Computed values

With r2SCAN+rVV10, we obtain for rock-salt MgO with 1 B on Mg sites and 1 N on O sites in a 16-formula-unit supercell (space group Cm, lowest-energy configuration sampled, fully relaxed at zero pressure) (remark: not checked against measurements) an average distance from Mg to its bonded neighbors of 2.091 Å, a shortest Mg–ligand distance of 1.956 Å, an effective co-ordination number of magnesium of 5.7, a maximum Mg displacement from the ideal position of 0.17 Å, an average distance from B to its bonded neighbors of 1.447 Å and a shortest B–ligand distance of 1.411 Å.